Br₆IrLiNa₂ [P3̄m1]; HSE06 hybrid DFT (remark: doubtful: it includes the strain energy of another functional's geometry); formation enthalpy -1.2 eV atom⁻¹